Computed values

Compound & Case & Functional & Remark & Quadrupole interaction constant C_Q of the ⁷¹Ga nucleus [MHz] \\
\hline
amorphous InGaZnO4 of low density (4.75 g/cm³) & Ga atom (bonded to 4 O; 3.25 Å from the defect) at an O vacancy holding two H (charge +2; as one H on metal and a hydroxyl; the missing O was bonded to 2 In, 1 Ga and 1 Zn; nearest metals Zn at 2.0 Å, Ga at 2.1 Å, In at 2.6 Å, In at 2.7 Å and Ga at 3.3 Å) & HSE06 on r²SCAN geometries & such values missed their lab check; a learned potential made the glass & -18.6 \\